{"compound": "PdCu6Zn2", "space_group": "C2/m", "method": "DFT (r2SCAN)", "N_4d(EF) of Pd in states/(eV·Pd atom)": 0.20, "N_3d(EF) of Cu in states/(eV·Cu atom)": 0.092, "N_3d(EF) of Zn in states/(eV·Zn atom)": 0.008}
{"compound": "Y₂ScNi₉", "space_group": "R3̄m", "method": "DFT (r2SCAN)", "spontaneous magnetization [T]": 0.15, "electron spin polarisation at εF [%]": -34}
{"compound": "MgIn₆WO₁₂", "space_group": "P1̄", "method": "hybrid DFT (HSE06)", "calculated energy band gap [eV]": 0.46}
{"compound": "VPd₆Au₅", "space_group": "Cmmm", "method": "DFT (r2SCAN)", "shortest Pd–Au bond length [angstrom]": 2.72, "shortest V–Pd bond length [angstrom]": 2.74}
{"compound": "DyPtSi", "space_group": "Pnma", "method": "DFT (r2SCAN)", "C44 [GPa]": 92.0, "C55 [GPa]": 74.8, "C66 [GPa]": 55.7}
{"compound": "Ca₂CeThP₄", "space_group": "P2/m", "method": "r²SCAN+rVV10", "b-axis electron effective mass [m_e]": 6.8, "electron effective mass along an axis tilted 10 degrees from [101] [m_e]": 11, "electron effective mass along an axis tilted 9 degrees from [101̄] [m_e]": 23}
{"compound": "Li₂ZrSn₃S₆", "space_group": "C2/m", "method": "DFT (r2SCAN)", "average electron effective mass [m_e]": 0.81}
{"compound": "Cu₁₁Al₉", "space_group": "P2/m", "method": "DFT (r2SCAN)", "number of 3d electrons per copper atom in filled states": 9.7, "barycentre of the filled part of the Cu 3d band referenced to the Fermi energy [eV]": -3.97, "number of 3p electrons per aluminum atom in filled states": 2.5, "barycentre of the filled part of the Al 3p band referenced to the Fermi energy [eV]": -3.94}
{"compound": "C10H4N2S6", "space_group": "P-1", "method": "r²SCAN+rVV10", "C45 [GPa]": -1.6, "C46 [GPa]": 0.0, "C56 [GPa]": -2.1}
{"compound": "Cs₄Na₂BiAs", "space_group": "P6̄m2", "method": "r²SCAN+rVV10", "effective hole mass parallel to the ab plane [m_e]": 3.8, "hole mass parallel to the c-axis [m_e]": 3.6}
{"compound": "DyIrGe", "space_group": "Pnma", "method": "DFT (r2SCAN)", "plasma frequency [eV]": 2.81, "RMS Fermi velocity [×10⁵ m/s]": 4.24, "bulk resistivity × electron mean free path [×10⁻¹⁶ Ω m²]": 27.9, "ωp,min [eV]": 2.29, "maximum plasma energy ħω_p [eV]": 3.11, "resistivity–mean free path product along the best axis [×10⁻¹⁶ Ω m²]": 21.5}
{"compound": "InTi₅S₈", "space_group": "C2/m", "method": "DFT (r2SCAN)", "C11 [GPa]": 119, "C12 [GPa]": 25.7, "C13 [GPa]": 45.9, "C22 [GPa]": 138, "C23 [GPa]": 36.5, "C33 [GPa]": 103}